Crystal, Symmetry, Theory, Volume per atom [Å³/atom]
Sc5Zr3N8, R-3m, r2SCAN, 11.6
cesium scandium oxide CsScO2, #14, r2SCAN+rVV10, 21.7